Simulation summary

Q: What does r2SCAN give for Hf2Ta6N9 (Amm2)?
A: The K_0 is 259 GPa.

Task: estimate the r2SCAN result for YbIr2 (Fd-3m).
Answer: enthalpy of formation -0.7 eV per atom